First-principles data

Calculations on Cd diffusion along the Σ5 (210)[001] symmetric tilt grain boundary in fcc Cu with RPBE (remark: the same calculation in r2SCAN missed its lab check; may depend on the cell's width) yield a segregation energy from the Cu lattice interior, most stable bulk site as reference (negative = stable segregation) of -0.75 eV.